S substituting for Al at the coincidence interface of Al3Sc(111) with Ru(0001), most stable site, one solute atom per 0.87 nm², matched at 3:13 surface cells, rotated by 16.1°, Ru strained by 2.7% and 2.7%
functional: DFT (r2SCAN)
remark: an idealized interface, with no sites tried inside the Ru; the two sides sheared, so it depends on the coverage
shortest S-Ru distance from the solute: 2.51 Å
shortest S-Sc distance from the solute: 2.62 Å
shortest S-Al distance from the solute: 2.69 Å
Bader charge of the S solute: -1.49 e
Voronoi volume of the S solute: 16.2 Å³

S substituting for Ru at the Σ5 (210)[001] symmetric tilt grain boundary in RuAl with the CsCl structure, solute at its minimum-energy site, area per solute 1.19 nm²
functional: DFT (r2SCAN)
shortest S-Ru distance from the solute: 2.29 Å
shortest S-Al distance from the solute: 2.53 Å
Bader charge of the S solute: -0.75 e
Voronoi volume of the S solute: 14.0 Å³